DFT results

[HISS] Rb2In2PbSn in P4mm, no. 99, sheared by +5.4% between the [001] and [110] axes: E_strain = 2.131 meV per atom, shear stress component = 0.385 GPa
[PBEsol] W2Al in I4/mcm, no. 140: average DOS within approximately ±0.4 eV of the Fermi level = 0.673 states/eV per atom
[PBEsol] CsZn4BiAs2 in P4/mmm, at 2 GPa (remark: without LO-TO splitting): ω_max(Γ) = 217 cm⁻¹
[PBEsol] LaY2Cu3O6 in C2/m: Hill-averaged shear modulus G_H = 32.03 GPa, Hill-averaged Young's modulus = 88.31 GPa, highest Γ-point phonon frequency of the simulation cell = 667.9 cm⁻¹, E_mix (ref. YCuO2 and LaCuO2, both R-3m) = 8.503 meV per atom, Poisson's ratio ν_H in the Hill approximation = 0.379, longitudinal sound velocity v_l (polycrystalline) = 5.592 km/s
[HSE12] TiO in P-62m, no. 189: average DOS within approximately ±0.2 eV of the Fermi level = 0.047 states/eV per atom
[LDA] Cs2RbPF6 in Fm-3m, no. 225, fixed Cs2RbAsF6 cell: calculated bandgap energy = 3.76 eV
[PET-OMAD-S (machine-learned potential)] LaAuGa6 in P4/mmm, no. 123, at 20 gigapascals: softest optical mode frequency at q = 0 (negative if unstable) = 25.27 cm⁻¹
[r2SCAN+D3(BJ)] Ba2SrO3 in Cmcm, no. 63: static ε_r = 18.8
[HSE03] Ir3Cu in R-3m, no. 166, fixed Ir3Pt cell: calculated bandgap energy = 0.00 eV
[HSE06] CaAl2SiGeO8 in P3, no. 143: calculated bandgap energy = 6.15 eV
[PET-OMAD-S (machine-learned potential)] In3Al2N2P3 in R3m, +2.4% uniaxial strain along [1-100]: softest optical mode frequency at q = 0 (negative if unstable) = 40.45 cm⁻¹
[HSE06] Pb2CdS3 in Immm, no. 71: calculated bandgap energy = 1.20 eV
[r²SCAN] Ga4PSb3 in R3m, no. 160 (remark: without LO-TO splitting): ω_max(Γ) = 345 cm⁻¹
[SOGGA] Ta2Nb3Mn in R-3m, no. 166: cell volume per atom = 16.7 Å³ per atom
[MACE-MPA-0 (machine-learned potential)] Na2AgAsSe4 in I-4, no. 82: cell volume per atom = 27.2 Å³ per atom
[PBEsol] PbHgSnS3 in P3m1, no. 156 (remark: without LO-TO splitting): ω_max(Γ) = 227 cm⁻¹
[r²SCAN] NaRhSSe in R3m, no. 160: calculated bandgap energy = 0.96 eV
[SG4] VCr2 in Fd-3m, no. 227: cell volume per atom = 12.2 Å³ per atom
[HSE06] Ba2La2InGa3Al4 in I4mm, no. 107: calculated bandgap energy = 0.00 eV
[PET-OMat-S (machine-learned potential)] CaPtCu2 in R3m, no. 160: cell volume per atom = 19.4 Å³ per atom
[PET-OMat-S (machine-learned potential)] HfTa2Nb3N6 in P-6m2, no. 187: cell volume per atom = 11.0 Å³ per atom
[MACE-MPA-0 (machine-learned potential)] Pt2ZnGa2 in P-3m1, no. 164: elastic constant C44 = 41.65 GPa, Poisson's ratio ν_H in the Hill approximation = 0.355, longitudinal sound velocity v_l (polycrystalline) = 3.990 km/s, transverse elastic wave velocity in the polycrystal = 1.891 km/s, Debye temperature (elastic) = 247.7 K
[r²SCAN] SrScIn in P4/nmm, no. 129: average DOS within approximately ±0.4 eV of the Fermi level = 0.625 states/eV per atom
[PBEsol] Ba3Pd3Zn3CdSi2 in Cm, no. 8 (remark: without LO-TO splitting): ω_max(Γ) = 299 cm⁻¹